| Crystal | Symmetry | Case | Functional | Result | lab value |
|---|---|---|---|---|---|
| 1T-TiSe2 | P-3m1 | at 2 GPa | r2SCAN+rVV10 | D(E) averaged from about 0.2 eV below to about 0.2 eV above EF 0.226 states/eV per atom; average vF 3.674 10⁵ m/s | - |
| 14H-SiC | - | - | PBE0@PBE | theoretical Eg (direct) 4.597 eV | SiC (cubic, F-43m): smallest direct gap 6.0 eV (300 K) |